{"formula": "O(ads) on Mo(321) with an existing N(CH₃)₂ coverage of 3.6 nm⁻²", "case": "1.11 nm² cell", "xc": "rev-vdW-DF2", "d(O_ads–Mo_surf), shortest [angstrom]": 2.02}